Calculated properties

| Compound | Space group | System | Functional | Remark | Result |
|---|---|---|---|---|---|
| Cs2Mg4Se3S | Amm2 | - | HSE06 | - | volume 31 Å3/atom |
| ScZrN2 | P4/mmm | -0.5% [110] uniaxial strain | optPBE-vdW | - | softest optical mode frequency at q = 0 (negative if unstable) 235.7 cm-1 |
| Mg2HgZnS4 | P3m1 | - | MACE-MPA-0 (machine-learned potential) | - | formation energy -0.9 eV per atom |
| TaRu5Si4 | P4/mmm | under 8 GPa pressure | PBEsol | - | density of states within about 0.2 eV of the Fermi energy 0.348 states/eV per atom |
| Mg2Al | P63/mmc | - | PBEsol+D3 | - | formation energy 0.0 eV per atom |
| Au3Ga2 | P-3m1 | - | r2SCAN | - | density of states within about 0.2 eV of the Fermi energy 0.283 states/eV per atom |
| BaSrTe2O8 | R-3 | - | r2SCAN | - | volume 17 Å3/atom |
| Ba2Cu3AgO4 | C2/m | at 1.5 GPa | HSE06 | - | softest optical mode frequency at q = 0 (negative if unstable) 40.17 cm-1 |
| Ti5W | P-1 | - | r2SCAN | - | volume 17 Å3/atom |
| Ti4Pd | I4/mmm | - | PBEsol+DMFT | - | largest paramagnetic-state d-shell local moment at long times 0.252 μ_B; instantaneous d-shell moment (maximum over sites) 1.690 μ_B; quasiparticle mass renormalization 1.230 |
| Ni2GeSi | Pmc21 | - | LDA | - | volume 12 Å3/atom |
| ScCo3C | Pm-3m | - | r2SCAN | - | volume 11 Å3/atom |
| Fr6Te2SeS | P3 | - | DSH | - | calculated electronic band gap 3.3 eV |
| Cu6SnTeSe4S4 | Imm2 | - | PBEsol | - | volume 20 Å3/atom |
| CsScTe2 | P63/mmc | - | BEEF-vdW | - | formation energy -1.2 eV per atom |
| Mg5ZnO6 | P-6m2 | under biaxial strain of -1% in the (11-20) plane | PBEsol | - | strain energy per atom 1.349 meV atom⁻¹; direction-averaged in-plane stress σip (positive for tension) -1.804 GPa |
| GaInAsSb | P3m1 | - | PBEsol | - | formation energy -0.1 eV per atom |
| TaNiGa | F-43m | under biaxial strain of +2% in the (001) plane | HSE06 | - | crystallographic density Dx 10.85 g/cc; mean NN distance 2.488 Å; minimum first-shell distance around Ga 2.488 Å; largest Ga–ligand distance in the first coordination shell 2.488 Å; lattice strain perpendicular to the (001) planes -1.460 % |
| CsRbPb2STe2 | Cm | +1.8% shear deformation between [001] and [010] | PET-MAD-S 1.6 (machine-learned potential) | - | strain energy per atom 0.260 meV atom⁻¹; shear stress σs 0.121 GPa |
| MgRh2NiC | P4/mmm | - | r2SCAN | - | volume 12 Å3/atom |
| GaPOS3 | P1 | - | r2SCAN | without LO-TO splitting | highest optical phonon frequency at Γ 978 cm-1 |
| AuGeP2 | I-42d | - | WC | - | density of states within about 0.2 eV of the Fermi energy 0.484 states/eV per atom |
| LaBN2 | R-3m | under biaxial strain of -0.75% in the (10-10) plane | vdW-DF-C09 | - | calculated direct band gap 3.065 eV |
| Ba2SrCaS4 | P2/m | +2.25% uniaxial strain along [100], other dimensions held | PBEsol | without LO-TO splitting | highest optical phonon frequency at Γ 242 cm-1 |